Computed values

PtPd in C2/m
functional: rVV10
volume per atom: 16.0 Å³ per atom